Task: estimate the PET-OMAD-S+D3(BJ) (machine-learned potential) result for tetragonal ordered MgTe0.5Se0.5 in P4/nmm (2:2 superlattice).
Answer: heat of formation -1.04 eV/atom

Task: estimate the MACE-MPA-0 (machine-learned potential) result for orthorhombic AlCuAg2 in Pmmm.
Answer: heat of formation -0.01 eV/atom

Task: estimate the MACE-MPA-0 (machine-learned potential) result for monoclinic SnZrSr2O6 in C2/m.
Answer: heat of formation -2.91 eV/atom

Task: estimate the r²SCAN+rVV10 result for MgTl2O2 in R-3m.
Answer: heat of formation -1.55 eV/atom

Task: estimate the LAK result for tetragonal Ca2LiNSe in P4/mmm.
Answer: heat of formation -1.31 eV/atom

Task: estimate the AM05 result for Ag2ZnGeTe4 in I-4 (remark: doubtful: it includes the strain energy of another functional's geometry).
Answer: heat of formation -0.14 eV/atom

Q: What does DFT-LDA give for PbCdSe2 in R3m?
A: The heat of formation is -0.43 eV/atom.

Task: estimate the GGA-PBEsol result for trigonal Al3B3P4As2 in P3m1.
Answer: heat of formation -0.14 eV/atom